orthorhombic PdMo2Hf3 (010) surface (Cmmm), 20.6 Å film; DFT (LDA) (remark: doubtful: it includes the strain energy of another functional's geometry); surface energy 2.93 J/m2
rhombohedral In4HgAs4Se (11-20) surface (R3m), 8.6 Å film; TM (remark: doubtful: it includes the strain energy of another functional's geometry); surface energy 0.46 J/m2
monoclinic NbYO4 (010) surface (P2/c), 10.8 Å film; MACE-MPA-0 (machine-learned potential); surface energy 1.09 J/m2
tetragonal Pd7YSi2 (100) surface (I4/mmm), 8.0 Å film; SevenNet-l3i5 (machine-learned potential); surface energy 1.30 J/m2
orthorhombic MoUC2 (001) surface (Pnma), 11.0 Å film; SG4 (remark: doubtful: it includes the strain energy of another functional's geometry); surface energy 3.36 J/m2
tetragonal CuNi3Fe2 (110) surface (P4/mmm), 5.3 Å film; DFT (r2SCAN); surface energy 2.38 J/m2
trigonal Cu4AgNi (10-10) surface (P-3m1), 9.0 Å film; EAM (force field); surface energy 1.39 J/m2
tetragonal Ga3RhSr (100) surface (I4mm), 8.7 Å film; hybrid DFT (HSE06) (remark: doubtful: it includes the strain energy of another functional's geometry); surface energy 0.86 J/m2
orthorhombic Ti2As (001) surface (Pnma), 16.3 Å film; PET-MAD-S 1.6 (machine-learned potential); surface energy 1.96 J/m2
hexagonal Sn2Ga3FeSc3 (10-10) surface (P-62m), 6.0 Å film; DFT (LDA) (remark: doubtful: it includes the strain energy of another functional's geometry); surface energy 1.22 J/m2
tetragonal AlAg7 (100) surface (I4/mmm), 6.1 Å film; DFT (r2SCAN); surface energy 1.05 J/m2
tetragonal GdKTe4 (100) surface (P4/nbm), 13.5 Å film; DFT-PBEsol; surface energy 0.43 J/m2
tetragonal PdCaBN (100) surface (P4/nmm), 16.8 Å film; r2SCAN+SOC (remark: doubtful: it includes the strain energy of another functional's geometry); surface energy 1.34 J/m2
tetragonal ZrCu4S4 (001) surface (I-42m), 21.4 Å film; DFT (r2SCAN); surface energy 0.23 J/m2
trigonal Zn2Ba2O2SeTe (11-20) surface (P3m1), 10.5 Å film; hybrid DFT (HSE06); surface energy 0.38 J/m2
trigonal Ag7Pd2 (10-10) surface (P-31m), 17.0 Å film; hybrid DFT (HSE06) (remark: doubtful: it includes the strain energy of another functional's geometry); surface energy 1.04 J/m2
hcp Sn (10-10) surface (P63/mmc), 11.7 Å film; DFT (r2SCAN) (remark: doubtful: it includes the strain energy of another functional's geometry); surface energy 0.29 J/m2; vs experiment: Sn (I41/amd): mean surface energy = 0.673 J/m² (at melting point, in vacuum, zero creep)
tetragonal Zn2CdSSe2 (100) surface (I-4m2), 8.0 Å film; PET-MAD-S 1.6+D3(BJ) (machine-learned potential); surface energy 0.54 J/m2
Pd6Ga8Al (R-3), (10-11) surface, 11.7 Å film; DFT (r2SCAN); surface energy 1.31 J/m2
orthorhombic PtSi (Pnma), (001) surface, 8.9 Å film; DFT (LDA) (remark: doubtful: it includes the strain energy of another functional's geometry); surface energy 1.83 J/m2
orthorhombic Mo3Nb2Ti (010) surface (Cmm2), 11.3 Å film; DFT-PBEsol; surface energy 2.65 J/m2
hexagonal PdSrP (11-20) surface (P63/mmc), 6.1 Å film; DFT (r2SCAN); surface energy 1.13 J/m2
NiAs-type CoSb (P63/mmc), (11-20) surface, 5.7 Å film; r2SCAN+rVV10 (remark: doubtful); surface energy 1.59 J/m2
hexagonal SnNi2Sb (11-20) surface (P-6m2), 5.9 Å film; hybrid DFT (HSE06) (remark: doubtful: it includes the strain energy of another functional's geometry); surface energy 1.23 J/m2
tetragonal TaTiScO6 (100) surface (P42nm), 7.1 Å film; LDA+U (remark: doubtful: it includes the strain energy of another functional's geometry); surface energy 1.46 J/m2
rhombohedral InSc2Se (11-20) surface (R-3m), 5.4 Å film; DFT (r2SCAN); surface energy 1.06 J/m2
YTaO4 (I41md), (110) surface, 7.3 Å film; DFT-PBEsol; surface energy 0.96 J/m2
tetragonal Ag3MnSe4 (100) surface (I-42m), 11.7 Å film; r2SCAN+rVV10 (remark: doubtful: it includes the strain energy of another functional's geometry); surface energy 0.35 J/m2
Mg6PtAg2 (P-3m1), (10-11) surface, 3.7 Å film; hybrid DFT (HSE06) (remark: doubtful: it includes the strain energy of another functional's geometry); surface energy 0.90 J/m2
cubic GaPd2Sc (110) surface (Fm-3m), 11.1 Å film; DFT-PBEsol; surface energy 1.35 J/m2
orthorhombic Ga2PdHf (100) surface (Pnma), 6.5 Å film; r2SCAN+SOC (remark: doubtful: it includes the strain energy of another functional's geometry); surface energy 1.70 J/m2
tetragonal Pd6MnMg (100) surface (I4mm), 5.8 Å film; DFT-PBEsol; surface energy 1.81 J/m2